Simulation summary

At the r2SCAN+DMFT at 600 K with a fixed double counting, paramagnetic, from the conductivity under 0.5 eV level, Co$_{2}$VSn (space group #225) shows a DMFT plasma frequency from the optical conductivity below 0.5 eV of 3.25 eV.